DFT results

r2SCAN run on zinc-blende ZnSe, Va_Zn (remark: the host may rearrange around v_Zn(+1)) finished: transition level above valence band (+1/0) = -0.33 eV
r2SCAN run on cassiterite (tin dioxide), Nb_Sn-Sb_Sn complex finished: binding energy (positive if they attract) (Nb_Sn(+1) + Sb_Sn(+1) → Nb_Sn–Sb_Sn(+2)) = -0.30 eV
r2SCAN with HSE06 band edges run on NbSbO4 (Pna21), N on O's site, site 4a at 0.15 0.83 0.84, in the growth that favours it most (remark: further charges may be stable) finished: formation energy with Fermi level at valence band top (charge -1) = 4.02 eV
r2SCAN with HSE06 band edges run on β-magnesium molybdate, Mo_i finished: transition level above valence band (+2/+1) = 3.18 eV, transition level below conduction band (+2/+1) = 2.01 eV, transition level above valence band (+1/0) = 3.99 eV, transition level below conduction band (+1/0) = 1.21 eV, transition level above valence band (0/-1) = 4.93 eV, transition level below conduction band (0/-1) = 0.26 eV
r2SCAN run on BaPt2S3 (P4_12_12, tetragonal) finished: energy above hull = 0.0 meV/atom, cohesive energy = 4.88 eV/atom, density = 7.20 g/cm³, formation energy with spin-orbit coupling = -1.155 eV/atom
r2SCAN run on BaLu2O4(311) slab (Fd-3m, cubic), a half layer of Lu termination above 2 O, from the bulk band edges finished: ionization energy = 4.23 eV
r2SCAN run on UGeS(001) slab (P4/nmm, tetragonal), S termination above U finished: moment within spheres of topmost atoms (U) = 2.23 μB
HSE06 run on LaBi3Te6 (P2_1/m, monoclinic), Mg_La finished: transition level above valence band (+1/-1) = 0.26 eV, transition level below conduction band (+1/-1) = 0.87 eV
r2SCAN with HSE06 band edges run on Al2(CN2)3 (R-3c), Si on Al's site, in equilibrium with the phases into which the crystal would decompose finished: formation energy with Fermi level at valence band top (charge +1) = -0.34 eV
r2SCAN run on Sc5TaC4 (C2/m, monoclinic) finished: nearest neighbours (Sc–C) = 2.23 Å, nearest neighbours (Ta–C) = 2.26 Å
r2SCAN+U run on MgVO3 (Cmcm, orthorhombic), neutral Va_O, 4c site (0, 0.27, 0.25), under O-rich conditions finished: formation energy = 5.84 eV
HSE06 run on BaZrN2 (P4/nmm, tetragonal), Ba_i (remark: further charges may be stable) finished: transition level above valence band (+2/+1) = 2.05 eV, transition level below conduction band (+2/+1) = 0.02 eV, transition level above valence band (+1/0) = 2.07 eV, transition level below conduction band (+1/0) = 0.00 eV
HSE06 run on A-lanthanum oxide, N_O-Zr_La complex (remark: the host may rearrange around N_O–Zr_La(+5); N_O–Zr_La(+5) may not be converged) finished: net spin moment (charge +5) = 1 μB
r2SCAN+rVV10 run on MnIn2Se2S2 (R3m) finished: layer step in vacuum level = 2.51 eV, layer thickness between outermost nuclei = 9.73 Å, layer spacing in the crystal = 12.62 Å, shortest contact between layers = 3.69 Å
HSE06 run on CdZn2S3 (Cc, monoclinic), N_S, position 4a, x/a = 0.11, y/b = 0.42, z/c = 0.37 finished: transition level above valence band (+2/+1) = 0.13 eV, transition level below conduction band (+2/+1) = 2.69 eV, transition level above valence band (+1/0) = 0.33 eV, transition level below conduction band (+1/0) = 2.49 eV, transition level above valence band (0/-1) = 0.50 eV, transition level below conduction band (0/-1) = 2.32 eV
HSE06 run on alpha-quartz silica, Mg_Si-F_i complex (remark: Mg_Si–F_i can rearrange into a lower defect; F_i can rearrange into a lower defect) finished: binding energy (positive if they attract) (Mg_Si(-1) + F_i(-1) → Mg_Si–F_i(-2)) = 0.37 eV